Compound & Space group & Case & Functional & Ionization energy [eV] \\
\hline
4H-germanium & - & (0001) slab, 13.4 Å slab, dangling bonds saturated with H & GGA-PBE & 4.36 \\
orthorhombic GaAl$_{4}$As$_{5}$ & Imm2 & (100) slab, film thickness 4.1 Å & GGA-PBE & 5.55 \\